Computed values

Calculations on an In atom (bonded to 6 O at 2.11 to 2.44 Å) in underdense amorphous InGaZnO4 of density 5.24 g/cm³ (defect-free quenched configuration #4) with LAK on r2SCAN geometries (remark: such values missed their lab check, which had only other elements; a learned potential made the glass) yield an indium-115 quadrupolar coupling C_Q of 211 MHz.